Calculated properties

## Bi2TeO4Br2 (I4/mmm)
DFT-HSE06 results
computed VBM–CBM gap: 2.2 eV

## Ti7Rh9 (Cmm2)
DFT-r2SCAN results
E_f: -0.8 eV atom⁻¹

## BaNdO(BO3) (P-62m)
DFT-r2SCAN results
electronic contribution to the dielectric constant: 3.50
wavenumber of the lowest optical phonon at the Γ point: 54 cm^-1
highest phonon frequency at Γ with the non-analytical term correction: 1363 cm^-1
mean wavenumber of the polar vibrational modes: 151 cm^-1

## C2H4O2N2 (P-1)
r2SCAN+D4 results
N EFG Vzz: -5.26 10²¹ V/m²
EFG asymmetry parameter η at N: 0.36
ν_+(¹⁴N): 2.183 MHz

## ZnBe4S5 (Cm), temperature: 300, bands: hse06, carriers: holes, doping: 19
derived from HSE06 and from r2SCAN's bands fitted to HSE06's (with spin-orbit coupling) results
computed E_gap with SO coupling: 3.94 eV

## HfIr (P4/mmm)
DFT-r2SCAN results
net spin moment: 0.0 Bohr magnetons per atom

## In6Te2Se7 (Cm)
r2SCAN+rVV10 results
mh* along the heaviest direction: 2.126 m_e
energy separation between the highest and second-highest valence bands at the VBM k-point: 0.16 eV
average in-plane hole effective mass: 1.81 m_e

## Cs2MoO2F4 (Cm)
DFT-r2SCAN results
clamped-ion permittivity ε∞ computed with the r2SCAN functional: 2.54

## SbBO4 (I-4)
DFT-r2SCAN results
net spin moment: 0.0 Bohr magnetons per atom

## SrCN2 (I4/mcm)
DFT-r2SCAN results
slope of wavenumber versus pressure for the highest mode at the Brillouin zone centre: 6.35 cm⁻¹ per GPa
mode Grüneisen parameter of the highest-frequency zone-center phonon: 0.23
pressure slope dν/dP of the highest-wavenumber Raman band: 3.43 cm⁻¹ per GPa
minimum Grüneisen parameter of zone-center modes above 50 cm⁻¹: -0.01
bulk modulus K under hydrostatic loading: 72 GPa

## TlLaSnCl6 (P3)
r2SCAN+rVV10 results
wavenumber of the lowest optical phonon at the Γ point: 24 cm^-1
highest phonon frequency at Γ with the non-analytical term correction: 252 cm^-1
mean wavenumber of the polar vibrational modes: 64 cm^-1

## SbTeI (C2/m)
DFT-HSE06 results
computed minimum vertical gap between the valence and conduction bands: 1.54 eV